DFT results

[HSE06] Hf on In's site with added H near the interface of amorphous Al2O3 on amorphous In3GaZn2O8, 2.4 Å into the amorphous In3GaZn2O8 from interface 1 (remark: one site in one model; not checked against measurements): energy to release H to an interstitial site 5.3 Å into amorphous In₃GaZn₂O₈, Fermi level at the VBM of amorphous In₃GaZn₂O₈ = -0.55 eV, H binding energy relative to interstitial H 5.3 Å into a-In₃GaZn₂O₈, positive if bound, EF at midgap of a-In₃GaZn₂O₈ = -0.55 eV, binding energy (positive if bound) relative to interstitial H 5.3 Å into the amorphous In₃GaZn₂O₈, Fermi level at the CBM of amorphous In₃GaZn₂O₈ = -0.55 eV